## NbPbRh (F-43m, No. 216)
WC results
electron effective mass m*: 0.21 m₀

## ordered Rb₂Sn₁.₅Ge₀.₅SbBi (Cm, No. 8)
r2SCAN results
remark: doubtful: the gap is so narrow that the bands may be inverted
electron effective mass m*: 0.43 m₀

## HgS₃Zn₂ (I2₁2₁2₁, No. 24)
HSE06 results
electron effective mass m*: 0.14 m₀

## BaSrCa2O2Te2 (P3m1)
r2SCAN+D3(BJ) results
electron effective mass m*: 0.39 m₀

## Cu₃LaO₆Y₂ (C2/m, No. 12)
N12 results
remark: doubtful
electron effective mass m*: 0.96 m₀

## ScAl5N6 (P31m)
MVS results
electron effective mass m*: 0.99 m₀

## ordered Na₀.₅Li₀.₅ScTe₂ (I-4, No. 82)
LDA results
electron effective mass m*: 1.63 m₀

## ordered InI₀.₅Cl₀.₅Br₂ (P1, No. 1)
MS0 results
remark: doubtful
electron effective mass m*: 0.50 m₀

## ordered W₀.₅Mo₀.₅Te₀.₅Se₁.₅ (Pm, No. 6)
rVV10 results
remark: doubtful
electron effective mass m*: 0.64 m₀

## Ca₄MgS₂Te₃ (Imm2, No. 44)
LDA results
remark: doubtful
electron effective mass m*: 0.43 m₀

## Au₂BaSe₂SiTe₂ (C2, No. 5)
rev-vdW-DF2 results
remark: doubtful
electron effective mass m*: 0.46 m₀

## ordered RbAgSe₀.₅Te₀.₅ (P-6m2, No. 187)
r2SCAN results
remark: doubtful: the gap is so narrow that the bands may be inverted
electron effective mass m*: 0.10 m₀

## Al2BP2As (I-4m2)
vdW-DF results
electron effective mass m*: 0.36 m₀

## ordered AlAs₀.₂₅P₀.₇₅ (Pmm2, No. 25)
LMBJ results
electron effective mass m*: 0.35 m₀

## ordered Cs₀.₅Rb₀.₅CaAs (P4mm, No. 99)
r2SCAN+SOC results
electron effective mass m*: 0.25 m₀

## Rb2NbSeI2Br3 (Fmm2)
HISS results
remark: doubtful
electron effective mass m*: 1.31 m₀